Ru at the Σ11 (113)[1-10] symmetric tilt grain boundary in fcc Cu, substituting for Cu, 4.72 solute atoms per nm² / r2SCAN meta-GGA (remark: the solute's site lies off the boundary plane) / shortest Ru-Cu contact 2.53 Å / Q_Bader of solute Ru -0.22 e / extra boundary-normal displacement of the grains compared with the clean boundary (positive = expansion) 0.03 Å